Computed values

trigonal GeSi3 (space group P3m1) by r2SCAN → calculated Eg 0.56 eV
monoclinic AlGa3O6 (space group Cm) by PET-MAD-S 1.6+D3(BJ) (machine-learned potential) → average volume per atom 10.1 A^3/atom
trigonal MgPbSeTe (space group P3m1) by revTPSS → average volume per atom 35.0 A^3/atom
xenotime-type LuO4P by PET-OMAD-S (machine-learned potential) → lowest Γ-point phonon frequency excluding acoustic modes (imaginary reported as negative) 95.27 cm⁻¹